{"compound": "SiC", "space_group": "#166", "measured": "SiC (4H, P63mc): hole mass = 1 m_e (300 K)", "method": "HSE06 with spin-orbit coupling where it matters, averaged at 300 K, over all directions", "direction-averaged hole mass from HSE06 [m_0]": 1.07}
{"compound": "B1 NaH", "method": "HSE06 with spin-orbit coupling where it matters, averaged at 300 K", "direction-averaged hole mass from HSE06 [m_0]": 1.43}
{"compound": "chalcopyrite CuAlSe2", "space_group": "I-42d", "method": "HSE06 with spin-orbit coupling where it matters, averaged at 300 K", "direction-averaged hole mass from HSE06 [m_0]": 0.77}
{"compound": "Au2TeI6", "space_group": "#15", "method": "HSE06 with spin-orbit coupling where it matters, averaged at 300 K, over all directions", "direction-averaged hole mass from HSE06 [m_0]": 1.87}